Computed values

Within PBEsol, Ga2AlNAs2 (space group Imm2, no. 44) is found to have a ρ of 5.075 g/cm^3, an average distance from each atom to its closest neighbor of 2.215 Å, a lattice constant a of 3.710 Å, a b-axis length of 3.784 Å, a c lattice constant of 15.39 Å and a mean distance between the nitrogen site and the 4 closest atoms of 2.068 Å.
Al2InGaO6 (space group P-6m2, no. 187) was studied in PBEsol, where its ρ equals 5.113 g/cm^3, its average distance from each atom to its closest neighbor equals 1.973 Å, its lattice constant a equals 3.250 Å, its c lattice constant equals 11.88 Å and its mean distance between the aluminum site and the 6 closest atoms equals 2.068 Å.
K2TiF6 (space group P-3m1, no. 164) was studied in r²SCAN, where its ρ equals 3.077 g/cm^3, its average distance from each atom to its closest neighbor equals 2.076 Å, its lattice constant a equals 5.701 Å, its c lattice constant equals 4.604 Å and its mean distance between the titanium site and the 6 closest atoms equals 1.873 Å. When it is measured, the density is 3.012 g/cm³ (trigonal) and a = 5.72, c = 4.66 Å (J1_13 type).
antifluorite K2SnCl6 was studied in PBEsol, where its ρ equals 2.765 g/cm^3, its average distance from each atom to its closest neighbor equals 2.679 Å, its lattice constant a equals 9.946 Å and its mean distance between the tin site and the 6 closest atoms equals 2.440 Å. In the lab, K2SnCl6 (Fm-3m) shows a density of 2.71 g/cm³ (cubic) and a = 10 Å (cubic).